DFT results

According to HSE06//r²SCAN+rVV10, GaN(10-10), with one NH2 on each top Ga and one H on each top N, after adsorbing 2.0 HCl per nm² (0.99 nm² cell) has a surface-modification-induced change in vacuum level relative to the electrostatic potential at the slab center of 1.02 eV.